First-principles data

ωB97M-V/C-PCM//B3LYP-D4 run on hydrolytic cleavage of Si(OH)F2-CH3 (model cluster for low-k SiOCH) at its Si–C bond with the aid of NH3 in aqueous medium, 3 additional explicit water molecules, 1 M etchant, associative mechanism (remark: this method missed its lab check) finished: Gibbs energy barrier at 25 °C (largest rise from the reactants or any minimum reached first) = 154.4 kJ/mol, log10 of the Eyring rate per bond in s⁻¹ (25 °C, 1 mol/L of etchant) = -14.3
one-shot HSE06 on r2SCAN+rVV10 orbitals and geometries run on unsupported 8-cation-layer Hf0.5Zr0.5O2 (011) slab cleaved from the centrosymmetric orthorhombic Pbcn phase, indices based on a 4.9 × 5.7 × 5.2 Å unit cell, layered Hf/Zr ordering, 3 adsorbed H2O per face, 38 Å² surface cell (remark: not checked against measurements) finished: energy relative to the bulk monoclinic (P21/c) phase and free H2O at 0 K = 67.5 meV per cation, energy of the crystal that it was cut from relative to the bulk monoclinic (P21/c) phase = 82.2 meV per cation
harmonic transition-state theory on RPBE//rev-vdW-DF2 run on reaction Si2H6* → 2 SiH3* on Rh(211) precovered with 1.7 hfac per nm², 1.78 nm² cell, hfac: hexafluoroacetylacetonate (remark: an adsorbed state may be short-lived; only a state on top of the layer, and a chemisorbed one may have been missed; it may split as it lands; the layer has a lower arrangement that the search missed; the layer rearranges into a higher form than its reference, and a lower one may exist; the search may have missed a lower arrangement of the layer; the path may rise further; only an estimate, as no saddle converged; the reactant is unbound in this method, so this means little) finished: log10 of the forward rate constant in s⁻¹ (200 °C) = 2.7, log10 of the forward rate constant in s⁻¹ (300 °C) = 4.3, log10 of the forward rate constant in s⁻¹ (400 °C) = 5.5
harmonic transition-state theory on optB88-vdW//rev-vdW-DF2 run on dissociation of adsorbed CH3CH(CH3)OH into CH3C(CH3)OH* and H* on Ru(0001) bearing 1.3 hexafluoroacetylacetonate per nm², 1.59 nm² cell, hfac: hexafluoroacetylacetonate (remark: the same calculation in rev-vdW-DF2 missed its lab check on clean surfaces' barriers; may be too fast, as any rise to the separated fragments isn't counted) finished: log10 of the forward rate constant in s⁻¹ (200 °C) = 2.7, log10 of the forward rate constant in s⁻¹ (300 °C) = 4.5, log10 of the forward rate constant in s⁻¹ (400 °C) = 5.7
PBEsol run on diffusion of the pair of substitutional B and a vacancy on Si sites along the Σ5 (310)[001] symmetric tilt grain boundary in fluorite NiSi2 (remark: not checked against measurements; a lower path may exist) finished: migration barrier (along [001]) = 1.69 eV
harmonic transition-state theory on rev-vdW-DF2 run on the reaction AlH(CH3)2* → AlH(CH3)* + CH3* on Al-terminated γ-TiAl(110) precovered with 7.3 I per nm², 1.37 nm² cell (remark: this method missed its lab check on clean surfaces' barriers; the surface itself rearranges; the layer rearranges into a lower form than its reference; an adsorbed state may be short-lived; the layer has a lower arrangement that the search missed; the barrier may be too high, as the path starts above the reactants' lowest state; counts from the reactant's rearranged layer; the top may be too high, as its layer is in a higher form than the reactant's; the search may have missed a lower arrangement of the layer; may include a further rebuilding of the surface; no saddle was found on the path) finished: log10 of the forward rate constant in s⁻¹ (200 °C) = -0.2, log10 of the forward rate constant in s⁻¹ (300 °C) = 2.2, log10 of the forward rate constant in s⁻¹ (400 °C) = 3.9
r²SCAN run on CoSi2 [Fm-3m], dissolved Nb, rich limits set by the pure elements or spontaneous vacancies, ignoring other compounds (remark: not checked against measurements) finished: equilibrium activation energy of diffusion as an interstitial, from its most stable site (Co-rich) = 2.94 eV, equilibrium activation energy of diffusion as an interstitial, from its most stable site (Si-rich) = 2.69 eV
r2SCAN on r2SCAN+rVV10 geometries run on amorphous GeSe2, reaction Se-Se + CH3OH → Se-OCH3 + H-Se of one molecule with one Se-Se bond, at one 2.38 Å bond picked for a low transition state, with the attacked Se bonded to 1 Ge and 1 Se, and the leaving Se to 1 Ge and 1 Se at an angle of 96° to the bond (remark: not checked against measurements; a learned potential made the glass; counted from a lower form of the glass) finished: energy of the molecule beside the bond before it reacts (relative to the free gas and the empty glass) = -0.33 eV
LDA run on rutile TiO2 supercell (12 formula units) with 4 Zn and 8 Sb substituting for Ti atoms, lowest-energy arrangement identified, zero stress, space group P42/mnm (remark: not checked against measurements) finished: calculated band gap = 1.06 eV
G0W0@ωB97X-D3(BJ)//ωB97X-D3(BJ) run on gaseous HfCl3(O2CH), name: trichloro(formato)hafnium (remark: not checked against measurements) finished: binding energy of occupied level 13 (counted from the highest, with levels of like energy grouped) = 21.8 eV, binding energy of occupied level 14 (counted from the highest, with levels of like energy grouped) = 24.7 eV, binding energy of occupied level 15 (counted from the highest, with levels of like energy grouped) = 32.0 eV, binding energy of occupied level 16 (counted from the highest, with levels of like energy grouped) = 35.1 eV
r²SCAN run on InP, O-on-P substitution paired with a N-on-P substitution (O_P–N_P), charge +1, Cs symmetry, local vibrational mode: the 4th highest of 6 (remark: the structure may be metastable in r2SCAN) finished: share of the mode's kinetic energy (on the defect's O) = 0.90, angle of the motion from a ⟨110⟩ direction (for the defect's O) = 3 degrees
r2SCAN+rVV10 run on α-cristobalite SiO2(101) with a single-silanol density of 4.9 nm⁻², band of the symmetric B-Cl stretch of Cl bonded to B (mixed with the skeletal bend at B bonded to two Cl and O; motion of the slab's own bonds; one mode per cell) at the reacting site after the step O-H* + BCl3 → O-BCl2* + HCl, 1.6 nm² supercell (remark: not checked against measurements; the product may have lower forms; less sure, as it couples to atoms that were held) finished: infrared intensity (per cell, field normal to the surface) = 36 km/mol
r2SCAN ΔSCF run on amorphous In-Ga-Zn-O (In:Ga:Zn = 1:1:4), O atom (neighbours Zn at 1.94 Å (which has 4 O), Zn at 1.98 Å (4 O), Zn at 2.01 Å (4 O), Zn at 2.17 Å (5 O); 2.06 Å from the defect) at an O vacancy (charge +2; the missing O was bonded to 4 Zn; nearest metals Zn at 1.9 Å, Zn at 2.0 Å, Zn at 2.2 Å, Zn at 2.5 Å and Zn at 3.4 Å) (remark: not checked against measurements; a learned potential made the glass; includes a lasting rearrangement of the glass; without the cell's charged background, about 0.2 eV higher per unit of positive charge) finished: core-level O 1s binding-energy shift (relative to its element's mean in the defect-free film) = -0.02 eV
HSE06 run on In dangling-bond defect (two In–P back bonds, one In–O) in the interfacial region of Al2O3 on In-terminated InP(001), 0.4 Å into the InP from interface 2, the lower cation-terminated (001) face of InP against Al2O3, total charge +1, reaction: In-H + H in a bond of the channel → bare In + H2 (remark: one path at one site in one model; the bonds that change differ from those named; the reactants have a lower arrangement; not checked against measurements) finished: energy of the initial state relative to the neutral dangling bond alone, H2 in the gas and a hole at the valence edge of InP = -0.73 eV
PBE0-D3(BJ) on r2SCAN+rVV10 geometries run on amorphous phase of As2Se3, reaction As-Se + NH3 → As-NH2 + H-Se of one molecule with one As-Se bond, representative scissile bond of 2.41 Å, attacked As center 3-fold coordinated by Se, departing Se 2-fold by As with a bond angle of 94° (remark: barely checked against measurements; a learned potential made the glass; other bonds change too; probably about 0.2 eV too low, to judge by coupled cluster on molecules; includes the molecule's move from another atom, where it may react more easily; a higher saddle may lie on the way) finished: activation barrier (from the molecule's lowest state beside the bond) = 1.91 eV
B2GP-PLYP-D3(BJ)//ωB97X-D3(BJ) run on gaseous Mg(NHMe)(NEtMe), name: (ethylmethylamido)(methylamido)magnesium (remark: not checked against measurements) finished: vertical ionization energy = 7.37 eV, adiabatic ionization energy = 7.09 eV, adiabatic electron affinity = 0.27 eV, anion vertical detachment energy = 0.91 eV